Calculated properties

Q: What does RPBE on r2SCAN geometries give for Ni migration by the vacancy mechanism in TiAl3 (space group I4/mmm) (on Al's site, paired with a vacancy of Al, rich limits set by the pure elements or spontaneous vacancies, ignoring other compounds) (remark: the same calculation in r2SCAN missed its lab check; diffusion in real samples may be far faster)?
A: The Q with thermal equilibrium vacancies (Ti-rich limit) is 2.76 eV and the Q with thermal equilibrium vacancies (Al-rich limit) is 3.27 eV.

Q: What does optB86b-vdW on r2SCAN geometries give for Rh diffusion by exchange with a vacancy in NiAl (nickel monoaluminide) (space group Pm-3m, cubic) (at a Ni lattice site with a paired Ni vacancy, rich limits bounded by the pure elements or by spontaneously forming vacancies, no competing compounds included) (remark: the same calculation in r2SCAN missed its lab check; diffusion in real samples may be far faster)?
A: The Q with thermal equilibrium vacancies (Ni-rich limit) is 3.97 eV and the Q with thermal equilibrium vacancies (Al-rich limit) is 2.90 eV.

Task: estimate the RPBE on r2SCAN geometries result for Al diffusion by exchange with a vacancy in ZrB2 (zirconium boride) (space group P6/mmm, hexagonal) (at a Zr lattice site with a paired Zr vacancy, rich limits bounded by the pure elements or by spontaneously forming vacancies, no competing compounds included) (remark: the same calculation in r2SCAN missed its lab check; may not be converged with the cell's size; diffusion in real samples may be far faster).
Answer: Q with thermal equilibrium vacancies (Zr-rich limit) 9.74 eV and Q with thermal equilibrium vacancies (B-rich limit) 6.76 eV

Task: estimate the PBEsol on r2SCAN geometries result for Ga diffusion by exchange with a vacancy in Al3Sc (scandium trialuminide) (space group Pm-3m, cubic) (at an Al lattice site with a paired Al vacancy, rich limits bounded by the pure elements or by spontaneously forming vacancies, no competing compounds included) (remark: the same calculation in r2SCAN missed its lab check; diffusion in real samples may be far faster).
Answer: Q with thermal equilibrium vacancies (Al-rich limit) 2.55 eV and Q with thermal equilibrium vacancies (Sc-rich limit) 1.92 eV

Q: What does optB86b-vdW on r2SCAN geometries give for In diffusion by exchange with a vacancy in WSi2 (tungsten silicide) (space group I4/mmm, tetragonal) (at a Si lattice site with a paired Si vacancy, rich limits bounded by the pure elements or by spontaneously forming vacancies, no competing compounds included) (remark: the same calculation in r2SCAN missed its lab check; may not be converged with the cell's size; diffusion in real samples may be far faster)?
A: The Q with thermal equilibrium vacancies (W-rich limit) is 2.09 eV and the Q with thermal equilibrium vacancies (Si-rich limit) is 2.55 eV.

Task: estimate the RPBE on r2SCAN geometries result for Ru diffusion by exchange with a vacancy in TiSi2 (titanium disilicide) (space group Fddd, orthorhombic) (Ti-substitutional, in a pair with V_Ti, axes chosen so that c > b > a, rich limits at Δμi = 0 or zero vacancy formation energy, whichever is reached first, without other compounds) (remark: the same calculation in r2SCAN missed its lab check; an upper bound; diffusion in real samples may be far faster).
Answer: Q with thermal equilibrium vacancies (Ti-rich limit) 7.41 eV and Q with thermal equilibrium vacancies (Si-rich limit) 5.86 eV

Q: What does optB86b-vdW on r2SCAN geometries give for Li migration by the vacancy mechanism in WC (space group P-6m2) (on W's site, paired with a vacancy of W, rich limits set by the pure elements or spontaneous vacancies, ignoring other compounds) (remark: the same calculation in r2SCAN missed its lab check; diffusion in real samples may be far faster)?
A: The Q with thermal equilibrium vacancies (W-rich limit) is 8.99 eV and the Q with thermal equilibrium vacancies (C-rich limit) is 8.50 eV.

Task: estimate the DFT (r2SCAN) result for Ag diffusion by exchange with a vacancy in TiN (titanium mononitride) (space group Fm-3m, cubic) (at a Ti lattice site with a paired Ti vacancy, rich limits bounded by the pure elements or by spontaneously forming vacancies, no competing compounds included) (remark: this method missed its lab check; diffusion in real samples may be far faster).
Answer: Q with thermal equilibrium vacancies (Ti-rich limit) 5.56 eV and Q with thermal equilibrium vacancies (N-rich limit) 3.34 eV

Task: estimate the PBEsol on r2SCAN geometries result for Al vacancy migration in CuAl2 (copper dialuminide) (space group I4/mcm, tetragonal) (self-diffusion, chemical potentials bounded by the elemental phases or spontaneous vacancy formation, competing compounds not considered) (remark: the same calculation in r2SCAN missed its lab check; diffusion in real samples may be far faster).
Answer: Q with thermal equilibrium vacancies (Cu-rich limit) 1.78 eV and Q with thermal equilibrium vacancies (Al-rich limit) 2.04 eV

Task: estimate the RPBE on r2SCAN geometries result for Pt migration by the vacancy mechanism in TaC (space group Fm-3m) (on C's site, paired with a vacancy of C, rich limits set by the pure elements or spontaneous vacancies, ignoring other compounds) (remark: the same calculation in r2SCAN missed its lab check; diffusion in real samples may be far faster).
Answer: Q with thermal equilibrium vacancies (Ta-rich limit) 3.00 eV and Q with thermal equilibrium vacancies (C-rich limit) 3.42 eV

Q: What does RPBE on r2SCAN geometries give for Al diffusion by exchange with a vacancy in NbN (niobium mononitride) (space group P-6m2, hexagonal) (at a N lattice site with a paired N vacancy, rich limits bounded by the pure elements or by spontaneously forming vacancies, no competing compounds included) (remark: the same calculation in r2SCAN missed its lab check; an upper bound; diffusion in real samples may be far faster)?
A: The Q with thermal equilibrium vacancies (Nb-rich limit) is 4.36 eV and the Q with thermal equilibrium vacancies (N-rich limit) is 6.27 eV.

Q: What does RPBE on r2SCAN geometries give for Ti vacancy migration in Ti2CN (space group I41/amd, tetragonal) (ordered compound, not a random alloy, self-diffusivity) (remark: the same calculation in r2SCAN missed its lab check; diffusion in real samples may be far faster)?
A: The activation energy for diffusion including the vacancy formation energy relative to bulk titanium is 9.46 eV.

Task: estimate the optB86b-vdW on r2SCAN geometries result for Au diffusion by exchange with a vacancy in TaSi2 (tantalum disilicide) (space group P6222, hexagonal) (at a Si lattice site with a paired Si vacancy, rich limits bounded by the pure elements or by spontaneously forming vacancies, no competing compounds included) (remark: the same calculation in r2SCAN missed its lab check; diffusion in real samples may be far faster).
Answer: Q with thermal equilibrium vacancies (Ta-rich limit) 2.10 eV and Q with thermal equilibrium vacancies (Si-rich limit) 2.78 eV

Task: estimate the DFT (r2SCAN) result for Na diffusion by exchange with a vacancy in ZrN (zirconium mononitride) (space group Fm-3m, cubic) (at a Zr lattice site with a paired Zr vacancy, rich limits bounded by the pure elements or by spontaneously forming vacancies, no competing compounds included) (remark: this method missed its lab check; diffusion in real samples may be far faster).
Answer: Q with thermal equilibrium vacancies (Zr-rich limit) 6.07 eV and Q with thermal equilibrium vacancies (N-rich limit) 3.86 eV

Task: estimate the optB86b-vdW on r2SCAN geometries result for Au diffusion by exchange with a vacancy in CoSi2 (cobalt disilicide) (space group Fm-3m, cubic) (at a Si lattice site with a paired Si vacancy, rich limits bounded by the pure elements or by spontaneously forming vacancies, no competing compounds included) (remark: the same calculation in r2SCAN missed its lab check; diffusion in real samples may be far faster).
Answer: Q with thermal equilibrium vacancies (Co-rich limit) 1.98 eV and Q with thermal equilibrium vacancies (Si-rich limit) 2.65 eV

Q: What does PBEsol on r2SCAN geometries give for Ag migration by the vacancy mechanism in Zr (space group P63/mmc) (on Zr's site, paired with a vacancy of Zr) (remark: the same calculation in r2SCAN missed its lab check on differences between solutes)?
A: The Ea for diffusion, equilibrium cv is 2.95 eV and the extrinsic diffusion activation energy (fixed vacancy concentration) is 0.77 eV.

Task: estimate the RPBE on r2SCAN geometries result for Mo diffusion by exchange with a vacancy in Ta2N (tantalum heminitride) (space group P-31m, trigonal) (at a Ta lattice site with a paired Ta vacancy, rich limits bounded by the pure elements or by spontaneously forming vacancies, no competing compounds included) (remark: the same calculation in r2SCAN missed its lab check; diffusion in real samples may be far faster).
Answer: Q with thermal equilibrium vacancies (Ta-rich limit) 5.45 eV and Q with thermal equilibrium vacancies (N-rich limit) 4.28 eV

Q: What does DFT (r2SCAN) give for Na diffusion by exchange with a vacancy in Ir (iridium) (space group Fm-3m, cubic) (replacing iridium, with an iridium-site vacancy as its partner) (remark: this method missed its lab check on differences between solutes)?
A: The Ea for diffusion, equilibrium cv is 4.11 eV and the extrinsic diffusion activation energy (fixed vacancy concentration) is 2.46 eV.

Task: estimate the PBEsol on r2SCAN geometries result for Ti migration by the vacancy mechanism in Nb (space group Im-3m) (on Nb's site, paired with a vacancy of Nb) (remark: the same calculation in r2SCAN missed its lab check on differences between solutes).
Answer: Ea for diffusion, equilibrium cv 3.31 eV and extrinsic diffusion activation energy (fixed vacancy concentration) 0.45 eV

Task: estimate the PBEsol on r2SCAN geometries result for Mo diffusion by exchange with a vacancy in Ti2AlN (space group P63/mmc, hexagonal) (replacing aluminum, with an aluminum-site vacancy as its partner) (remark: the same calculation in r2SCAN missed its lab check; diffusion in real samples may be far faster).
Answer: activation energy for diffusion including the vacancy formation energy relative to bulk aluminum 4.05 eV

Task: estimate the optB86b-vdW on r2SCAN geometries result for Cu diffusion by exchange with a vacancy in MoSi2 (moly disilicide) (space group I4/mmm, tetragonal) (at a Si lattice site with a paired Si vacancy, rich limits bounded by the pure elements or by spontaneously forming vacancies, no competing compounds included) (remark: the same calculation in r2SCAN missed its lab check; may not be converged with the cell's size; a lower, disordered structure isn't counted; diffusion in real samples may be far faster).
Answer: Q with thermal equilibrium vacancies (Mo-rich limit) 2.54 eV and Q with thermal equilibrium vacancies (Si-rich limit) 3.23 eV

Task: estimate the optB86b-vdW on r2SCAN geometries result for Ag migration by the vacancy mechanism in W (space group Im-3m) (on W's site, paired with a vacancy of W) (remark: the same calculation in r2SCAN missed its lab check on differences between solutes).
Answer: Ea for diffusion, equilibrium cv 4.48 eV and extrinsic diffusion activation energy (fixed vacancy concentration) 1.20 eV

Q: What does optB86b-vdW on r2SCAN geometries give for Pt diffusion by exchange with a vacancy in RuAl (ruthenium monoaluminide) (space group Pm-3m, cubic) (at a Ru lattice site with a paired Ru vacancy, rich limits bounded by the pure elements or by spontaneously forming vacancies, no competing compounds included) (remark: the same calculation in r2SCAN missed its lab check; diffusion in real samples may be far faster)?
A: The Q with thermal equilibrium vacancies (Ru-rich limit) is 3.88 eV and the Q with thermal equilibrium vacancies (Al-rich limit) is 2.62 eV.

Task: estimate the DFT (r2SCAN) result for Zn diffusion by exchange with a vacancy in TiC (titanium monocarbide) (space group Fm-3m, cubic) (at a C lattice site with a paired C vacancy, rich limits bounded by the pure elements or by spontaneously forming vacancies, no competing compounds included) (remark: this method missed its lab check; diffusion in real samples may be far faster).
Answer: Q with thermal equilibrium vacancies (Ti-rich limit) 2.76 eV and Q with thermal equilibrium vacancies (C-rich limit) 3.56 eV